Simulation summary

| Crystal | Symmetry | System | Theory | Largest persistent d-electron local moment in the paramagnet [μB] | Maximum instantaneous local moment of a d shell [μB] |
|---|---|---|---|---|---|
| Fe₂Pt₅Ni | I4/mmm, No. 139 | -3.6% equibiaxial strain in (001) | PBEsol+DMFT | 2.792 | 2.955 |